Calculated properties

Q: What does ωB97X-D3(BJ) give for the gas-phase reaction Ru(dmpd)2 + C6H5OH → Ru(OC6H5)(dmpd) + Hdmpd (second reactant: a molecular model of a phenolic hydroxyl; surface modeled: an oxidised carbon mask, or a resist; Hdmpd: 2,4-dimethyl-1,3-pentadiene, dmpd: 2,4-dimethylpentadienyl)?
A: The entropy of the singlet transition state relative to the separated reactants at 298 K and 1 bar is -187.4 J/(mol K) and the change in zero-point energy on going from the free reactants to the singlet transition state is -10.8 kJ/mol.